First-principles data

formula; symmetry; theory; mean atomic volume [Å³/atom]
Zn2Pt3O8; #166; DFT (r2SCAN); 11.7
GaAl2; I4/mmm; DFT (r2SCAN); 16.8